Computed values

Tl3InTe4 [I-42m, No. 121] by r2SCAN+rVV10 → formation energy -0.37 eV per atom
Y3Al3Cr2O12 [Ia-3d, No. 230] by r²SCAN → mass density 4.78 g/cm^3, energy above the convex hull of competing phases -2 meV/atom, energy of cohesion 6.57 eV per atom
CaFeN [P42/mmc] by r²SCAN → volume per atom 15.6 Å3/atom
Pb2Mn3O8 [P2_13, No. 198] by r²SCAN → modulus of rigidity 22 GPa, Young's modulus 61 GPa
Mn3Pt [P6_3/mmc, No. 194] by r²SCAN → maximum on-site magnetic moment 3.95 Bohr magnetons, volume magnetization μ0M 0.73 T, magnitude of the spin polarization at the Fermi level 22 %, E(lowest non-FM order) − E(FM) -209 meV per magnetic atom; vs experimental value: Mn3Pt (phase not stated): ordered moment 3 μB (for Mn, triangular structure, neutron diffraction)
Ac4GeS3 [I4/mmm] by r2SCAN, from the optical spectrum → plasma frequency ωp of the free electrons 3.93 eV
(010)-oriented CaLa3Rh4O14 surface [Pmma, No. 51] by r²SCAN → specific surface energy 1.25 J/m^2
CaNi2CuZn2 [Cmmm, No. 65] by r²SCAN → lowest principal value of ρe-ph at 300 K from the r2SCAN functional 5.83 μΩ-cm, resistivity anisotropy ρ_max/ρ_min (r2SCAN) 3.53, electrical resistivity due to phonon scattering at 77 K, calculated with Ziman's formula and the r2SCAN functional 1.88 μΩ-cm, temperature coefficient of the phonon-limited resistivity at 300 K in r2SCAN 0.357 % per K, r2SCAN Drude scattering time τ at 300 K 20.0 fs, ħω_p (r²SCAN) 4.71 eV
(110)-oriented YCo4Ga surface [Cmmm, No. 65] by r²SCAN → specific surface energy 1.88 J/m^2
WMoO4 [I41md] by r2SCAN+U → volume per atom 11.8 Å3/atom
CaInSi [P3m1] by r²SCAN → bulk modulus K 49 GPa
Sc2ZrC4 [P4/mmm, No. 123] by GGA-PBEsol → bulk modulus K 172 GPa
Pd2Cu3 [P4/m, No. 83] by r²SCAN → ħω_p (r²SCAN) 5.74 eV, electrical resistivity of a square nanowire 8 nm wide at 300 K (r2SCAN) 22.8 μΩ-cm, electrical resistivity due to phonon scattering at 77 K, calculated with Ziman's formula and the r2SCAN functional 0.45 μΩ-cm, r2SCAN Drude scattering time τ at 300 K 57.3 fs, temperature coefficient of the phonon-limited resistivity at 300 K in r2SCAN 0.357 % per K, resistivity anisotropy ρ_max/ρ_min (r2SCAN) 1.04
CaYBiTe2 [P4/nmm] by r2SCAN+rVV10 → mass density 6.47 g/cm^3, energy above the convex hull of competing phases 48 meV/atom, energy of cohesion 4.27 eV per atom, density of states at the Fermi level 0.05 per eV per atom
B1 CaSe by HSE06+D3 → volume per atom 24.8 Å3/atom
SrZnO2 [Cmcm, No. 63] by a symmetry test for piezoelectricity → highest thin-film figure of merit for energy harvesting (e31,f²/ε) 0.0 GPa, hydrostatic piezoelectric coefficient dh 0.0 pC/N, maximum shear piezoelectric coefficient 0.0 pC/N, maximum thickness-shear mode (TSM) coupling k² 0.0 %